Calculated properties

According to DFT-r2SCAN, PtNiZr2 (Pmc2_1) has an average DOS within approximately ±0.2 eV of the Fermi level of 0.727 states/eV per atom.
According to DFT (LDA), Zn2Rh3Sb (P-3m1) (under uniaxial strain of -1.6% in the [11-20] direction) has an average DOS within approximately ±0.2 eV of the Fermi level of 0.421 states/eV per atom and a uniaxial normal stress (compression negative) of -0.322 GPa.
According to DFT (LDA), InCa2 (Cmcm) (4.5 GPa) (remark: doubtful: the cell's symmetry or starting geometry may have kept it from a lower structure) has an average DOS within approximately ±0.2 eV of the Fermi level of 0.703 states/eV per atom.
According to DFT-PBEsol, corundum-type V2O3 (R-3c) has an average DOS within approximately ±0.2 eV of the Fermi level of 0.306 states/eV per atom, a spin polarisation of the electronic states near the Fermi level of 22.63 % and a largest local magnetic moment (spin contribution) of 1.013 μB. As measured, it has an ordered moment of 1.2 μB (for V).